Simulation summary

When an O atom (bonded to 3 In and 1 Zn; 3.35 Å from the defect) at an O vacancy (charge +2; the missing O was bonded to 2 In and 1 Zn; nearest metals In at 2.2 Å, Zn at 2.3 Å, In at 2.4 Å, Ga at 3.2 Å and In at 3.5 Å) in low-density a-InGaZnO4 (ρ = 4.75 g/cm³) is calculated with r²SCAN (remark: such values missed their lab check; a learned potential made the glass; includes a lasting rearrangement of the glass), the ¹⁷O quadrupole coupling C_Q (eQV_zz/h) is -2.37 MHz and the electric field gradient asymmetry parameter is 0.89.